First-principles data

theta-Al₂O₃, defect pair of a substitutional hafnium impurity at the aluminum site and a substitutional hafnium impurity at the aluminum site, lowest-energy configuration for each charge state by r2SCAN (remark: the pair may not be bound; not checked against measurements) => lowest principal value of the elastic dipole (positive if it expands the crystal) (charge +2, Fermi level at the valence band top) 23.4 eV, middle principal value of the elastic dipole (positive if it expands the crystal) (charge +2, Fermi level at the valence band top) 26.8 eV, highest principal value of the elastic dipole (positive if it expands the crystal) (charge +2, Fermi level at the valence band top) 32.2 eV
monoclinic HfO₂(-111) hydroxylated to 2.3 terminal OH/nm² and 2.3 bridging OH/nm², reaction OH* + NH3 → NH2* + H2O (surface group's replacement), slab area 1.31 nm² per cell by HSE06-D3(BJ)//r²SCAN+rVV10 (remark: not checked against measurements) => adsorption energy before reaction (negative if bound) -1.45 eV, reaction energy (from the separated reactants to the separated products) 0.69 eV, reaction energy (from the separated reactants to the separated products, at the best site found) 0.50 eV, reaction energy (from the separated reactants to the adsorbed products, before desorption) -0.12 eV, desorption energy of the gaseous product 0.81 eV
a-SiO₂ (4.1 Si-CH₃/nm²), O atom (bonded to C and Hf; one of 4 alike) of intact adsorbed Hf(OEt)4, surface coverage 0.34 nm⁻² by PBEsol ΔSCF on r²SCAN+rVV10 geometries (remark: its lab check passed, but had no case like this; one small patch, and a learned potential made the glass) => core-level O 1s binding energy (from the vacuum level of the adsorbate-free surface, calibrated to one measured line) 535.83 eV, core-level O 1s binding-energy shift (relative to the substrate's own line) -1.47 eV
polar o-ZrO₂ co-doped on the cation sublattice with Si (3.12%) and Ce (3.12%), zero pressure, single Zr₃₀SiCeO₆₄ SQS realization, uniform (no nucleation or domain walls) switching via Pbcm with through-plane O displacement past the cations by HSE06 on r²SCAN+rVV10 geometries (remark: not checked against measurements) => switching barrier 169.0 meV per formula unit
NiAl (CsCl prototype), Σ5 (210)[001] symmetric tilt GB, Mn on Al site, solute on the Al site 2.1 Å away from the interface plane, boundary area of 0.73 nm² per solute atom by r2SCAN (remark: not checked against measurements) => segregation energy from a substitutional site in bulk NiAl (negative if bound) 0.07 eV
gaseous GaMe(OSiH3), name: methyl(siloxo)gallium by G0W0@ωB97X-D3(BJ)//ωB97X-D3(BJ) (remark: not checked against measurements) => binding energy of occupied level 1 (counted from the highest, with levels of like energy grouped) 8.0 eV, binding energy of occupied level 2 (counted from the highest, with levels of like energy grouped) 11.1 eV, binding energy of occupied level 3 (counted from the highest, with levels of like energy grouped) 11.4 eV, binding energy of occupied level 4 (counted from the highest, with levels of like energy grouped) 11.5 eV, binding energy of occupied level 5 (counted from the highest, with levels of like energy grouped) 12.2 eV, binding energy of occupied level 6 (counted from the highest, with levels of like energy grouped) 13.2 eV
clean Ge(001)-(2×1) surface, reaction AsH2C(CH3)3(g) → AsHC(CH3)3* + H* (dissociative adsorption; AsHC(CH3)3 goes to the Ge atom and H to the Sn atom) at neighbouring atoms of two dimers in one row (bare Ge and bare Sn), periodic surface cell, 2.56 nm² by HSE06-D3(BJ)//r²SCAN+rVV10 (remark: not checked against measurements) => adsorption energy before reaction (negative if bound) -1.47 eV, reaction energy (from the separated reactants to the product) -1.38 eV
F-covered Si(100)-p(2×1) with all dimers doubly occupied (one F per dimer Si), surface F atom (bonded to Si, and to Al of the adsorbate; 0.1 Å above the adsorbate-free surface's top heavy atom) beside intact adsorbed AlMe2Cl, surface coverage 0.85 nm⁻² by r²SCAN ΔSCF on r²SCAN+rVV10 geometries (remark: its lab check passed, but had no case like this; at best metastable, as a reacted form is lower) => core-level F 1s binding energy (from the vacuum level of the adsorbate-free surface, calibrated to one measured line) 693.06 eV
w-AlN, substitutional magnesium impurity at the aluminum site, total magnetic moment 1 μB for q = 0 and 0 μB for q = -1 by HISS (remark: such values missed their lab check) => vertical emission energy if radiative (electron capture at charge 0) 4.53 eV, vertical photoionization energy (electron release from charge -1) 6.39 eV, vertical emission energy if radiative (hole capture at charge -1) 0.23 eV, vertical photoionization energy (hole release from charge 0) 2.09 eV
amorphous Al₂O₃ film with TaN(001) top and bottom electrodes, Ta atom (bonded to 1 O at 2.15 Å and 5 N at 2.23 to 2.82 Å; in the electrode's outer plane) in a stack by r²SCAN ΔSCF (remark: atoms' shifts narrowly missed their lab check; one small model of the interface; the stack has a lower, rebuilt form) => difference of the Ta 4f binding energy from that of gaseous TaF5 (the solid's counted from the Fermi level, and the gas's from the vacuum level) -11.79 eV, core-level Ta 4f binding-energy shift (relative to the mean line inside the electrode) -0.02 eV
interstitial O in the near-interface region of the Al₂O₃/GaN(0001) system, 2.2 Å into the GaN from interface 1, the Ga face, (0001), of GaN against Al2O3, bonded to 4 Ga at charge +2, bonded to 3 Ga at charge -2 by r2SCAN (remark: one site in one model; one charge is only metastable; the same calculation in HSE06 missed its lab check) => transition level above valence band of GaN (0/-1) 2.58 eV
isolated slab with 6 metal-atom layers built from bulk antipolar Pbca ZrO₂ in the (001) orientation, indices based on a 10.1 × 5.3 × 5.1 Å unit cell, no adsorbates, 2 Y_Zr + 1 V_O per 53 Å² cell, dopants at the slab center by one-shot HSE06 on r²SCAN+rVV10 orbitals and geometries (remark: not checked against measurements; the doped film is only metastable; the k-mesh can miss a band edge) => ionisation energy (face with the higher vacuum level) 7.72 eV, ionisation energy (face with the lower vacuum level) 7.30 eV, electron affinity (face with the higher vacuum level) 2.66 eV, electron affinity (face with the lower vacuum level) 2.24 eV, calculated band gap (counting any surface states) 5.06 eV
amorphous Si₃N₄ with surface concentrations [F] = 4.3 nm⁻² and [NH] = 4.3 nm⁻², etch step (*N)3SiF + CF4(g) → (*N)2SiF2 + *N(CF3) (CF4 breaking the Si-N back bond), Si site with initial bond lengths Si-F 1.58 Å and Si-N 1.73, 1.77, 1.80 Å, breaking the 1.73 Å bond, 1.16 nm² cell by transition-state theory on r²SCAN+rVV10 (remark: this method missed its lab check on barriers; a lower path may exist; a structure isn't fully relaxed; its edge-sharing tetrahedra may be unusually reactive; one patch of a glass that a learned potential made; one site of one small amorphous model; the surface is metastable, as it has a lower form) => log10 of the rate of crossing the barrier in s⁻¹ (from the gas at 1 Torr, per free site, 25 °C) -54.5, log10 of the rate of crossing the barrier in s⁻¹ (from the gas at 1 Torr, per free site, 250 °C) -30.1, log10 of the rate of crossing the barrier in s⁻¹ (from the gas at 1 Torr, per free site, 600 °C) -16.9, log10 of the rate constant of crossing the barrier in s⁻¹ (from the adsorbed state, 25 °C) -48.9, log10 of the rate constant of crossing the barrier in s⁻¹ (from the adsorbed state, 250 °C) -22.8, log10 of the rate constant of crossing the barrier in s⁻¹ (from the adsorbed state, 600 °C) -8.9
an O vacancy with added 2 H near the interface of Si4O5N2 on Si(001), 0.3 Å into the amorphous Si4O5N2 from interface 1 by HSE06 (remark: one site in one model; one charge is only metastable; the passivant doesn't stay bonded at the defect; its depth differs with its charge; this method missed its lab check) => transition level above valence band of Si (+2/+1) -0.44 eV
Si on Ga's site with added H near the interface of Si3N4 on the polar faces of Al0.25Ga0.75N, in Al₀.₂₅Ga₀.₇₅N, 3.2 Å from the metal-polar Al₀.₂₅Ga₀.₇₅N(0001)/Si₃N₄ interface (no. 1) by HISS (remark: one site in one model; the passivant doesn't stay bonded at the defect; its depth differs with its charge; not checked against measurements) => binding energy (positive if bound) relative to a free H atom (charge +1 before and after) 0.78 eV
fourth transition state in the aqueous cleavage of the Si-O bond of Si(CH2CH2CF3)(OH)2-OSiH3 (a cluster model of a low-k film or a silane's monolayer) by HF with H3O⁺, 3 further explicit waters, etchant at 1 mol/L, its parts already together, associative path; at this point: Si-O breaks by B3LYP-D4/C-PCM => Si-O distance (bond to the leaving group) 2.214 Å, magnitude of the imaginary frequency 72 cm-1
zirconium carbide (ZrC) in #225, substitutional lithium impurity at the zirconium site, rich limits from the elemental reference phases or the onset of spontaneous vacancy formation, neglecting secondary compound phases by RPBE on r²SCAN geometries (remark: not checked against measurements) => solution energy (Zr-rich, Li from bulk Li) 4.87 eV, solution energy (C-rich, Li from bulk Li) 4.00 eV
hydrogen loss from adsorbed CH₃CHCH₃ (CH₃CHCH₃* → CH₃CCH₃* + H*) on the Ni/Si-terminated NiSi(010) slab with bulk axes b < a < c by rev-vdW-DF2 (remark: this method missed its lab check) => activation barrier from the adsorbed reactant 1.15 eV
O vacancy near the interface between amorphous Al₂O₃ and monolayer WSe₂, Al₂O₃ on top, 5.8 Å into the amorphous Al2O3 from interface 1, total charge +1, reaction: H in the O vacancy → the vacancy + H on a nearby anion by r²SCAN+rVV10 + transition-state theory with a kT/h prefactor (remark: one path at one site in one model; not checked against measurements) => log10 of the zero-point-corrected forward rate per second (at 125 °C) -22.8, log10 of the zero-point-corrected forward rate per second (at 400 °C) -8.0
O vacancy with added NH near the interface of HfO2/SiO2 on Si(001), 0.1 Å inside the amorphous SiO₂ layer from interface 1, the top (001) Si face by HSE06 (remark: one site in one model; not checked against measurements) => binding energy (positive if bound) relative to a free NH radical (charge 0 before and after) 5.23 eV, binding energy (positive if bound) relative to a free NH radical (Fermi level at the VBM of Si) 5.23 eV, binding energy (positive if bound) relative to a free NH radical (Fermi level at mid-gap of Si) 5.23 eV, binding energy (positive if bound) relative to a free NH radical (Fermi level at the CBM of Si) 5.23 eV
amorphous gallium-zinc oxide (1:1 Ga:Zn), Ga atom (bonded to 4 O; 2.72 Å from the defect) at interstitial H (charge -1; as H on metal; nearest metals Ga at 1.5 Å, Zn at 2.1 Å, Ga at 2.7 Å, Zn at 2.9 Å and Ga at 3.1 Å) by LAK on r²SCAN geometries (remark: such values missed their lab check; a learned potential made the glass; usually not the lowest form at this charge; includes a lasting rearrangement of the glass; the sign means little, as η is near 1) => quadrupole coupling C_Q of ⁷¹Ga -11.4 MHz
wurtzite ZnO, defect pair of a substitutional nitrogen impurity at the oxygen site and a substitutional silver impurity at the zinc site, charge +1, spin 1/2, about Cs symmetry, nucleus: N with 1 O at 1.27 Å, 1 Zn at 1.99 Å and 1 Ag at 2.12 Å, part of the defect and with the most spin by DD-PBE0 on HSE06 geometries (remark: this charge is never the stable one; the ground state is unsure) => isotropic ¹⁴N hyperfine coupling a 24.3 MHz, axial ¹⁴N hyperfine coupling b (A∥ = a + 2b) 30.9 MHz, quadrupole coupling eQVzz/h of ¹⁴N 2.30 MHz, net spin on the atom (in its Voronoi cell) 0.947 electrons
Ge4Se3S in P-1, Rh on Ge's site, an ordered alloy, on the 2i site with 1 S + 2 Se neighbours at a mean 2.53 Å by HSE06 (remark: less sure for a partly filled d or f shell; a lower state may be missing) => transition level above valence band (+1/0) 0.36 eV, transition level below conduction band (+1/0) 1.10 eV
hexagonal La2O3 in P-3m1, F on O's site next to Sr on La's site, charge +1, spin 1/2, on the O site with 6 La at a mean 2.73 Å, about C1 symmetry, nucleus: La with 7 O at 2.31 to 2.81 Å, 2.81 Å from the atom with the most spin by r²SCAN on HSE06 geometries (remark: a lower, rearranged state exists) => net spin on the atom (in its Voronoi cell) -0.003 electrons